Computed values

Calculations on the C_S–Re_Mo center in 2H-molybdenum disulfide (2H structure with measured lattice constants, Cs-symmetric defect in charge state -1) with r²SCAN yield a bond length C-Re (at the defect) of 1.975 Å and a net spin moment of 0 μB.